crystal; symmetry; method; remark; energy of mixing from NbB and TiB in the Cmcm structure [meV/atom]
Nb₃TiB₄; Cm, #8; optB86b-vdW; doubtful: it includes the strain energy of another functional's geometry; -13.80